Simulation summary

formula; symmetry; case; theory; remark; ⁹¹Zr quadrupole coupling constant CQ [MHz]; site spin magnetisation (Voronoi-cell integration) [electrons]
monoclinic zirconia; -; lanthanum substitutional on zirconium next to a fluorine substitutional on oxygen, charge +1, spin 1/2, on the O site with 3 Zr at a mean 2.09 Å, about C1 symmetry, nucleus: Zr with 7 O at 2.02 to 2.37 Å, 2.12 Å from the atom with the most spin; DD-PBE0 on HSE06 geometries; a lower, rearranged state exists; -45.8; -0.014
HZO; Pc, monoclinic; strontium substitutional on hafnium next to a scandium substitutional on hafnium, polar orthorhombic phase, Hf and Zr in alternate (001) planes, charge 0, spin 1/2, about C1 symmetry, nucleus: Zr with 7 O at 2.02 to 2.32 Å, 2.12 Å from the atom with the most spin; DD-PBE0 on HSE06 geometries; a lower, rearranged state exists; -23.1; -0.012